Calculated properties

At the MACE-MPA-0 (machine-learned potential) level, ZrSc2MgO [P4/mmm] shows an E_form of -1.22 eV/atom. According to DFT (LDA), Ca2Zn3Al [Cm] (remark: doubtful: it includes the strain energy of another functional's geometry) has an E_form of -0.30 eV/atom. According to DFT-PBEsol, Al3CuRh2 [P4/mmm] has an E_form of -0.81 eV/atom. According to DFT-HSE06, AlGa3P2N2 [Pm] has an E_form of -0.49 eV/atom.